Computed values

amorphous Si3N4 with 4.3 NH2 and 4.3 NH per nm², carrying the product of N-H* + Ru(cymene)(chd) → N-Ru(cymene)(chd·H)*, reaction Ru(cymene)(chd·H)* + H2 → Ru(chd·H)(H2)* + cymene (with the co-reactant's H-H bond parted), 1.16 nm² cell by optB88-vdW//r²SCAN+rVV10 (remark: not checked against measurements; its edge-sharing tetrahedra may be unusually reactive; one patch of a glass that a learned potential made; the reference surface relaxed to a lower form; the slab has a lower form; the surface rearranged as it relaxed) -> energy of the adsorbed products relative to the separated reactants -0.51 eV, reaction energy from the separated reactants to the separated products 0.53 eV, E_des of the gaseous product 1.04 eV